Simulation summary

formula	space group	method	cell volume per atom [Å3/atom]
BaTa3Zn5	P-3m1	r²SCAN	20.8
orthorhombic Ca2RuO5	Pna21	r²SCAN	12.4